According to r²SCAN+rVV10//rev-vdW-DF2, decomposition of surface-bound RuO(OH) to RuO₂* and H* on Ru/Si-terminated CsCl-type RuSi (110) (remark: the same calculation in rev-vdW-DF2 missed its lab check) has an activation barrier from the adsorbed reactant of 1.37 eV. At the optB88-vdW//rev-vdW-DF2 level, CH₂CNH* dissociation to CH₂CN* + H* at the (111) surface of copper (remark: the same calculation in rev-vdW-DF2 missed its lab check) shows an activation barrier from the adsorbed reactant of 0.75 eV and an energy of the transition state relative to the gas-phase reactant of 0.02 eV. According to optB88-vdW//rev-vdW-DF2, the dissociation of adsorbed CH₃C(CH)CH into adsorbed CH₃CCH and CH on the Si-terminated Mo₃Si(110) surface (remark: the same calculation in rev-vdW-DF2 missed its lab check) has an activation barrier from the adsorbed reactant of 1.12 eV. According to optB88-vdW//rev-vdW-DF2, the surface dissociation step CHCHCHC* + * → CHCHCC* + H* on Al/Ir-terminated IrAl(110) (remark: the same calculation in rev-vdW-DF2 missed its lab check) has an activation barrier from the adsorbed reactant of 1.29 eV. At the optB88-vdW//rev-vdW-DF2 level, CH₃C(CH₂)N* dissociation to CH₃C(CH)N* + H* at the (110) surface of tungsten (remark: the same calculation in rev-vdW-DF2 missed its lab check) shows an activation barrier from the adsorbed reactant of 0.39 eV. According to optB88-vdW//rev-vdW-DF2, the reaction C6H6* → cyclo[CCHCHCHCHCH]* + H* on N/Ti-terminated TiN(100) (remark: the same calculation in rev-vdW-DF2 missed its lab check) has an activation barrier from the adsorbed reactant of 1.63 eV and an energy of the transition state relative to the gas-phase reactant of 0.85 eV. According to rev-vdW-DF2, the reaction Ir(EtCp)(cod)* → Ir(cyclo[CCH2CH2CHCHCH2CH2CH])(EtCp)* + H* on Ir(111) precovered with 0.6 (EtCp) per nm² (1.61 nm² cell, cod: 1,5-cyclooctadiene) (remark: this method missed its lab check on clean surfaces' barriers) has an activation barrier from the adsorbed reactant of 0.55 eV. At the optB88-vdW//rev-vdW-DF2 level, RuCl₂(CO)₃* dissociation into RuCl₂(CO)₂* and CO* on H-precovered Ru(0001) (9.8 H/nm²) (lateral cell area: 1.02 nm²) (remark: the same calculation in rev-vdW-DF2 missed its lab check on clean surfaces' barriers) shows an activation barrier from the adsorbed reactant of 0.11 eV, an energy of the transition state relative to the gas-phase reactant of -3.46 eV and an energy of the transition state less that on the clean surface, both relative to the gas of 1.09 eV.